Computed values

## non-crystalline Ga-Zn oxide of metal composition Ga:Zn = 1:1, Ga atom (neighbours O at 1.80, 1.82, 1.83 and 1.88 Å; nearest metal Ga at 2.90 Å; 2.25 Å from the defect) at interstitial H (charge +1; as a hydroxyl; nearest metals Ga at 2.2 Å, Zn at 2.4 Å, Zn at 2.5 Å, Zn at 2.6 Å and Ga at 2.7 Å)
HSE06 on r²SCAN geometries results
remark: such values missed their lab check; a learned potential made the glass
⁷¹Ga QCC (C_Q): -13.5 MHz
asymmetry η_Q of the quadrupole coupling tensor: 0.50

## *CO2 → *CO + *O on NiSi2(111) (Si-terminated)
r²SCAN+rVV10//rev-vdW-DF2 results
remark: not checked against measurements
reaction energy relative to isolated adsorbed species, without coadsorbate interactions: 0.78 eV

## bare β-Si3N4(0001), band of the symmetric Si-N stretch of N bonded to Hf and two Si (mixed with the skeletal bend at Si bonded to Cl, Hf and three N; one mode per cell) at the reacting site after the step HfCl4 → HfCl3* + Cl*, 1.5 nm² cell
HSE06-D3(BJ) results
remark: the product may have lower forms
bond length averaged over the stretching bonds: 1.723 Å

## low-density amorphous InGaZnO4 (5.24 g/cm³), In atom (bonded to 6 O at 2.13 to 2.37 Å), defect-free, melt-quenched sample 8
LAK on r²SCAN geometries results
remark: such values missed their lab check, which had only other elements; a learned potential made the glass
C_Q(¹¹⁵In): 137 MHz

## gaseous WHCl⁻, sextet, anion of: chlorohydridotungsten
ωB97X-D3(BJ) results
Hirshfeld partial charge on tungsten: -0.27 e
Hirshfeld partial charge on hydrogen: -0.25 e
Hirshfeld partial charge on chlorine: -0.47 e
Hirshfeld atomic spin population of tungsten: 4.77
Hirshfeld atomic spin population of hydrogen: 0.08
Hirshfeld atomic spin population of chlorine: 0.14

## the reaction CH3N(C)CCHN(CH2)CH2* → CH2N(CH2)CHC* + CH3NC* on Ni-terminated δ-Ni2Si(100) (axes b < a < c)
RPBE//rev-vdW-DF2 results
forward barrier E_a,fwd, referenced to the adsorbed reactant: 0.90 eV

## polar orthorhombic (Pca21) ZrO2 with Tm on 18.8% of the cation sites and compensating vacancies on 4.69% of the O sites, stress-free, one quasi-random Zr26Tm6O61 cell, single domain, axis 1 the long one and 3 along the polarization as counted from fluorite
r²SCAN+rVV10 results
remark: not checked against measurements; the polar phase is strongly distorted; functionals disagree widely
piezoelectric tensor component e33: -0.08 C/m²

## In-Ga-Zn oxide (amorphous, 5:1:6 metal atomic ratio), O atom (bonded to 2 In and 2 Zn at 1.97 to 2.15 Å), defect-free, melt-quenched sample 2
LAK on r²SCAN geometries results
remark: such values missed their lab check; a learned potential made the glass; the sign means little, as η is near 1
¹⁷O NMR quadrupolar coupling parameter C_Q: -2.02 MHz